Simulation summary

r²SCAN gives KBaNiGa in Cmcm a formation enthalpy of -0.25 eV/atom.

r²SCAN+rVV10 gives In2MoS2 in P-3m1 a cell volume per atom of 21.1 Å^3/atom.

r²SCAN+rVV10, for the best-conducting or the mean polarisation predicts that KTa2O5 in Cmmm has an energy of the first plasmon for the polarisation of highest conductivity or averaged over polarisations of 2.27 eV.

r²SCAN+rVV10 predicts that Sn3I8Cl12 in C2 has a crystallographic density D_x of 3.53 g cm⁻³ and an atomisation energy per atom of 2.38 eV/atom.

HSE06+D3 predicts that CuTe2I in P1 has a formation enthalpy of -0.09 eV/atom.

r²SCAN+rVV10 gives Ti7C3O5 in P3m1 a crystallographic density D_x of 4.86 g cm⁻³, an E_compound − E_competing phases of 93 meV atom⁻¹, an atomisation energy per atom of 6.99 eV/atom and a density of states at the Fermi level of 0.50 per eV per atom.

a learned potential, which relaxed it where DFT didn't gives NaBaPd in P213 a relaxed volume (MLIP only) of 32.59 Å^3/atom, a ΔE_f (MLIP-only relaxation) of -0.207 eV/atom and an energy above hull after MLIP-only relaxation of 178 meV atom⁻¹.

linear response in PBEsol predicts that NbMoN in P4/nmm has a total EPC strength of 0.42.

HSE gives 2H-LiNbSe2 in P6_3/mmc a calculated lowest direct bandgap of 1.66 eV.

r²SCAN, of the electrons alone, at long wavelengths gives CsGeClF2 in P2_1/m a refractive index anisotropy (Δn) of 0.281 and an optical index n of 1.662.

HSE06, of the electrons alone, at long wavelengths gives ScOF in Imma a refractive index anisotropy (Δn) of 0.315 and an optical index n of 1.685.

derived from G₀W₀@r²SCAN gives LaSbO3 in I4mm a quasi-particle gap from single-shot GW of 3.28 eV.

HSE predicts that CuBSe2 in P-4m2 has a magnetization M of 0.00 Bohr magnetons per atom.

phonons alone in PBEsol, at 300 K gives WMo3C4 in P-6m2 an electron mean free path at 300 K of 23.1 nm.

r²SCAN+rVV10 gives BaMgS2 in Cmc2_1 a static relative permittivity of 13.7.

r²SCAN, from the optical spectrum gives Mg3Pt3Ge2Bi in I-4m2 a Drude plasma energy ħω_p of 5.42 eV.

HSE06, on the structure from r²SCAN predicts that Ca(SCN)2 in C2/m has an ion-clamped dielectric constant from the HSE06 hybrid functional of 3.30.

r²SCAN predicts that Sc2Se3 in R-3m has a cell volume per atom of 25.0 Å^3/atom.

r²SCANh gives KNa(IO3)2 in R3 a calculated lowest direct bandgap of 4.20 eV and a crystallographic density D_x of 4.04 g cm⁻³.

time-dependent LDA gives MgCl2 in P-31m a main EELS peak energy (TDDFT) of 20.1 eV.

HSE gives RbGeBrF3 in P1 a calculated lowest direct bandgap of 4.48 eV.

a calculation of effective masses (r²SCAN on HSE06's structure, without spin-orbit coupling) predicts that BaHfN2 in P4/nmm has a lowest hole effective mass in any crystal direction of 0.58 mₑ, a maximum eigenvalue of the hole effective-mass tensor of 3.07 mₑ, a VB1–VB2 splitting at the VBM of 0.00 eV, a smallest splitting between the lowest and next conduction bands near the conduction band minimum of 0.02 eV and a closest approach in energy of the top valence band to the next lower band around the VBM of 0.00 eV.

GGA-PBEsol predicts that B2 LiMg in Pm-3m has an intrinsic resistivity at 300 K of 6.8 μΩ cm.

r²SCAN+rVV10 gives BaAu2S8O28 in C2 a cell volume per atom of 14.9 Å^3/atom.